DFT results

Compound & Symmetry & lab value & Theory & Remark & E_f [eV atom⁻¹] \\
\hline
rhombohedral CrVF6 & R-3, #148 & - & PBEsol & - & -2.7 \\
InB3N4 & Imm2 & - & PET-MAD-S 1.6+D3(BJ) (machine-learned potential) & - & -0.2 \\
tetragonal Al2B3N3P2 & I-4m2, #119 & - & rSCAN & - & -0.5 \\
trigonal GaGeS3 & P-31m, #162 & - & HSE06+D3(BJ) & - & -0.6 \\
orthorhombic P2S3 (diphosphorus trisulfide) & Pnma, #62 & P2S3 (phase not stated): formation enthalpy = -19.2 kcal/mol (relative to white phosphorus) & PET-OMAD-S+D3(BJ) (machine-learned potential) & - & -0.2 \\
orthorhombic CsKZnPb & Ama2, #40 & - & HSE06 & - & -0.1 \\
orthorhombic PbMg4S3Se2 & Imm2, #44 & - & OFR2 & doubtful: it includes the strain energy of another functional's geometry & -1.2 \\
cubic La2Zr2Se7 & Fd-3m, #227 & - & HSE06 & - & -1.8 \\
In3S4 & C2/m & - & PBEsol & - & -0.5 \\
Fe6C3N2 & R-3m & - & r²SCAN & doubtful: a missing or small moment may come from starting with too little spin, or none & 0.4 \\
monoclinic Mo3S2Se4 & Cm, #8 & - & rev-vdW-DF2 & - & -0.8 \\
rhombohedral In4BP5 & R3m, #160 & - & PBEsol & - & 0.0 \\
cubic GeC2P4 & Pn-3m, #224 & - & PET-OMat-S (machine-learned potential) & - & 1.3 \\
trigonal NbRh2Cu3Al2 & P3m1, #156 & - & LDA & doubtful: it includes the strain energy of another functional's geometry & -0.2 \\
Rb2LiCrI6 & P-3m1 & - & r²SCAN & doubtful: it includes the strain energy of another functional's geometry & -1.4 \\
orthorhombic ZrNbZn6 & Amm2, #38 & - & PET-MAD-S 1.6 (machine-learned potential) & - & -0.3 \\
MgCuAgI4 & Aem2 & - & PBEsol & - & -0.7 \\
monoclinic C7H6N2O8 & C2, #5 & - & rVV10 & - & -0.5 \\
AsSF & P21 & - & LDA & - & -1.0 \\
tetragonal CaOsPtSi2 & I-4m2, #119 & - & r²SCAN & - & -0.8 \\
MgPb3Se2Te2 & Cmmm & - & SCAN & doubtful: it includes the strain energy of another functional's geometry & -0.6 \\
tetragonal TaPd & P4/nmm, #129 & - & HSE06 & doubtful: it includes the strain energy of another functional's geometry & -0.5 \\
tetragonal Sr4Zn & I4/mmm, #139 & - & PBEsol & - & -0.1 \\
cubic VRe2 & Fd-3m, #227 & - & BLYP & doubtful & 0.1 \\